Calculated properties

* SiO₂ (amorphous, 4.1 surface OH per nm²), surface O atom (bonded to H and Si, and to Hf of the adsorbate; donating an H bond to O; 1.2 Å below the adsorbate-free surface's top heavy atom; one of 2 alike) beside intact adsorbed HfBr4, at a coverage of 0.69/nm²: r²SCAN+rVV10 (remark: one small patch, and a learned potential made the glass; the surface is metastable, as it has a lower form) bond length O-H 0.98 Å, bond length O-Si 1.67 Å, bond length O-Hf (to the adsorbate) 2.32 Å, hydrogen-bond length from H to its acceptor (donated to O) 1.99 Å
* Mg2 Tl1 (space group P6̄2m), r²SCAN geometry: PBEsol ballistic conductance per area (across the (0001) plane) 0.563 ×10¹⁵ S/m², ballistic conductance per area (across the (10-10) plane) 0.457 ×10¹⁵ S/m², ballistic conductance per area (across the (11-20) plane) 0.449 ×10¹⁵ S/m², ballistic conductance per area (across the (10-11) plane) 0.576 ×10¹⁵ S/m²
* an adlayer of atomic N on Ni/Si-terminated NiSi(111), 1.16 nm² cell: rev-vdW-DF2 (remark: the surface itself rearranges; lies above a mixture of thinner and denser layers in rev-vdW-DF2) work function (8.6 per nm²) 5.05 eV, mean Bader charge per adsorbate (8.6 per nm²) -2.06 e, work function (12.1 per nm²) 5.22 eV, mean Bader charge per adsorbate (12.1 per nm²) -2.07 e
* single Al atom adsorbed on the fcc Cu(110) surface in each periodic cell, surface cell area 108 Å²: r²SCAN mean Cu-Al bond length between added atoms and the substrate 2.46 Å
* a-Ta₂O₅ with an OH site density of 4.7 sites/nm², reaction O-H* + Ru(dmbd)(CO)3 → O-Ru(CO)3(dmbd·H)* (Ru(dmbd)(CO)3 = tricarbonyl(2,3-dimethylbutadiene)ruthenium), surface cell area 1.27 nm²: optB88-vdW//r²SCAN+rVV10 (remark: r2SCAN+rVV10 missed its lab check on barriers; a lower path may exist; one patch of a glass that a learned potential made; the slab has a lower form) activation barrier (from the adsorbed state) 0.96 eV, transition-state energy (relative to the separated reactants) -0.35 eV
* amorphous oxide of In and Ga in the atomic ratio 1:1, O atom (bonded to 2 In and 1 Ga; 3.17 Å from the defect) at an O vacancy holding one H (charge +1; as H on metal; the missing O was bonded to 1 In and 2 Ga; nearest metals Ga at 1.8 Å, In at 2.0 Å, Ga at 2.7 Å, Ga at 3.0 Å and In at 3.2 Å): HSE06 on r²SCAN geometries (remark: such values missed their lab check; a learned potential made the glass; the sign means little, as η is near 1) quadrupole coupling C_Q of ¹⁷O 4.47 MHz
* Mn at the (10-11)[1-210] symmetric tilt grain boundary in hcp Ru, substituting for Ru, 1.52 solute atoms per nm²: PBEsol (remark: the functionals differ on the solute's moment) magnetic moment of the Mn solute 1.36 μB
* Si(100)-(2×1), with one H on each dimer atom, surface Si atom (bonded to H and 2 Si, and to C of the adsorbate; 0.1 Å above the adsorbate-free surface's top heavy atom) beside reacted GaMe3 (split into C2H6Ga (on Si) and CH3 (on Si)), coverage 0.85 per nm²: PBEsol ΔSCF on r²SCAN+rVV10 geometries (remark: its lab check passed, but had no case like this; other products may be lower) core-level Si 2p3/2 binding energy (from the vacuum level of the adsorbate-free surface, calibrated to one measured line) 104.43 eV, core-level Si 2p3/2 binding-energy shift (relative to the substrate's own line) 0.44 eV
* amorphous InGaZnO4 of low density (5.24 g/cm³), Ga atom (bonded to 5 O at 1.88 to 1.97 Å), defect-free, quenched sample 8: r²SCAN (remark: such values missed their lab check; a learned potential made the glass) quadrupole coupling C_Q of ⁷¹Ga 9.6 MHz, field-gradient asymmetry η 0.60
* the aqueous cleavage of the Si-N bond of Si(NH2)3-NHSiH3 (a cluster model of silicon nitride) by water (helped by acetic acid), 3 further explicit waters, etchant at 1 mol/L, associative path: ωB97M-V/C-PCM//B3LYP-D4 (remark: this method missed its lab check) Gibbs energy of the reactant complex relative to the separated reactants (25 °C) 18.7 kJ/mol, Gibbs energy of the first transition state relative to the separated reactants (Si-O forms, 25 °C) 46.4 kJ/mol, Gibbs energy of the first intermediate relative to the separated reactants (adduct, 25 °C) 16.4 kJ/mol, Gibbs energy of the second intermediate relative to the separated reactants (adduct, 25 °C) 6.7 kJ/mol, Gibbs energy of the third transition state relative to the separated reactants (H transfer, 25 °C) 25.9 kJ/mol, Gibbs energy of the third intermediate relative to the separated reactants (adduct, 25 °C) -12.1 kJ/mol
* (1̄11)-oriented monoclinic HfO₂ after surface hydroxylation (2.3 × 10¹⁴ terminal and 2.3 × 10¹⁴ bridging OH groups/cm²), C atom (bonded to H, 2 C and Co; one of 5 alike) of intact adsorbed CoCp(CO)2, at a coverage of 0.76/nm²: r²SCAN on r²SCAN+rVV10 geometries (remark: a bond of the surface opens) Bader charge of C (ground state) -0.17 e, range of the initial-state C 1s shifts over the like atoms (highest less lowest) 0.17 eV
* reaction Ru(Me-amd)2(CO)2(g) + 6 AlH3(N(CH3)3)(g) → RuAl6(s) + 6 N(CH3)3(g) + 2 CH3CHNCH3(g) + CH3NCH2(g) + 2 CO(g) + 7 H2(g) + NH3(g), Me-amd: N,N'-dimethylacetamidinate: ωB97M(2) with measured sublimation enthalpies and rev-vdW-DF2's formation energy of the solid (remark: the same calculation in ωB97M-V missed its lab check) reaction enthalpy at 298 K 0.65 eV
* charge-compensated Gd/Si co-doped polar orthorhombic Hf₀.₅Zr₀.₅O₂ (Pca2_1) with Gd on 12.5% and Si on 6.25% of cation sites and vacancies on 3.12% of O sites, zero pressure, one Hf₁₃Zr₁₃Gd₄Si₂O₆₂ SQS: r²SCAN (remark: not checked against measurements; a more distorted form of the stress-free polar phase is lower) lattice constant a 5.270 Å, lattice constant b 5.099 Å, lattice constant c 5.128 Å
* N(Si)2 dangling-bond defect near the Si(001)/Si₃N₄ interface, 1.6 Å into the amorphous Si3N4 from interface 1, total charge 0, reaction: N-H + H′2 → N-H′ + HH′: r²SCAN+rVV10 + transition-state theory with a kT/h prefactor (remark: one path at one site in one model; more than one step, with one saddle converged; not checked against measurements) log10 of the zero-point-corrected forward rate per second (at 125 °C) -14.5, log10 of the zero-point-corrected forward rate per second (at 400 °C) -3.1, log10 of the zero-point-corrected reverse rate per second (at 125 °C) -14.5, log10 of the zero-point-corrected reverse rate per second (at 400 °C) -3.1
* beta-Si3N4 (space group P63/m), Sc on Si's site, charge -1, no free-carrier scattering, 1e20 defects/cm³: r²SCAN + T-matrix and Boltzmann transport (remark: this method missed its lab check on dopants that give free carriers; the defect's scattering is probably a little low; this method makes the pure crystal's conductivity far too high) mean phonon-defect scattering rate from the force-constant change alone (2 THz) 1.4 ns⁻¹, mean phonon-defect scattering rate from the force-constant change alone (3 THz) 19 ns⁻¹, mean phonon-defect scattering rate from the force-constant change alone (4 THz) 39 ns⁻¹, mean phonon-defect scattering rate from the force-constant change alone (6 THz) 210 ns⁻¹, mean phonon-defect scattering rate from the force-constant change alone (8 THz) 170 ns⁻¹, mean phonon-defect scattering rate from the force-constant change alone (12 THz) 110 ns⁻¹
* unsupported 12-cation-layer slab model of the (101̄0) surface of α-Al₂O₃ (corundum, R3̄c), indexing cell 4.8 Å × 4.8 Å × 13.0 Å, H₂O uptake of 6 per 62 Å² per side: r²SCAN+rVV10 (remark: not checked against measurements) spacing between cation layers 1 and 2 (counted from the surface, mean of both faces) 1.404 Å, spacing between cation layers 2 and 3 (counted from the surface, mean of both faces) 1.353 Å, spacing between cation layers 3 and 4 (counted from the surface, mean of both faces) 1.380 Å, spacing between cation layers 4 and 5 (counted from the surface, mean of both faces) 1.367 Å, spacing between cation layers 5 and 6 (counted from the surface, mean of both faces) 1.375 Å, spacing between cation layers 6 and 7 (counted from the surface, mean of both faces) 1.368 Å